{"compound": "a-InGaZnO₄ cooled at a rate of 3 × 10¹² K/s", "system": "O atom (bonded to 1 In, 1 Ga and 2 Zn; to 1 Ga and 2 Zn without the defect; 2.64 Å from the defect) at an O vacancy holding two H (charge 0; as two H on metals; the missing O was bonded to 3 Ga; nearest metals Ga at 1.6 Å, Ga at 2.1 Å, Ga at 2.8 Å, Ga at 2.9 Å and Zn at 3.3 Å)", "method": "LAK on r2SCAN geometries", "remark": "such values missed their lab check; a learned potential made the glass; includes a lasting rearrangement of the glass", "C_Q (e²qQ/h) of ¹⁷O [MHz]": 2.17}